Calculated properties

| formula | system | method | remark | ¹⁷O QCC (C_Q) [MHz] |
|---|---|---|---|---|
| InGaZnO<sub>4</sub> in the amorphous state | O atom (bonded to 2 In and 1 Zn; 3.53 Å from the defect) at an O vacancy (charge +2; the missing O was bonded to 1 In, 1 Ga and 1 Zn; nearest metals Ga at 2.1 Å, Zn at 2.1 Å, In at 2.5 Å, Ga at 3.0 Å and Zn at 3.4 Å) | HSE06 on r²SCAN geometries | such values missed their lab check; a learned potential made the glass | 5.34 |